According to PBE+D3(BJ), ZnSiN2 in R3m has a cell volume per atom of 10.5 A^3/atom. At the PET-OMat-S (machine-learned potential) level, Si3Ge2Sn in Imm2 (+1% biaxial strain in the (001) plane) shows a cell volume per atom of 24.1 A^3/atom. According to MACE-MPA-0 (machine-learned potential), orthorhombic Hf2SnSiO8 in Cmm2, no. 35 has a cell volume per atom of 11.4 A^3/atom. According to PBEsol, monoclinic HfTiN2 in C2/m, no. 12 (+1.5% biaxial strain in the (100) plane) has a cell volume per atom of 10.6 A^3/atom. According to PBE+U, orthorhombic Eu3Co3Zn in Cmcm, no. 63 has a cell volume per atom of 21.9 A^3/atom. At the Stillinger-Weber (force field) level, orthorhombic Cd2SeS in Ima2, no. 46 shows a cell volume per atom of 26.2 A^3/atom. According to GFN1-xTB (tight binding), monoclinic Ge3Si2C3 in Pm, no. 6 has a cell volume per atom of 14.8 A^3/atom. According to PBE+U, monoclinic ZnMnTe2 in Cm, no. 8 has a cell volume per atom of 31.5 A^3/atom. At the LDA level, cubic Ce3Ga in Pm-3m, no. 221 shows a cell volume per atom of 22.4 A^3/atom. At the PBEsol level, orthorhombic Fe2CoPt in Pmmm, no. 47 shows a cell volume per atom of 12.2 A^3/atom. According to PET-MAD-S 1.6 (machine-learned potential), CaPbO3 in Pm-3m has a cell volume per atom of 14.8 A^3/atom. According to SevenNet-l3i5 (machine-learned potential), cubic KNaZn2F6 in Fm-3m, no. 225 (-3% uniaxial strain along [001]) has a cell volume per atom of 13.5 A^3/atom.